Simulation summary

Compound	Space group	Method	Volume per atom [Å³/atom]
ZrTi3Si8	Pmm2	DFT (PBEsol)	15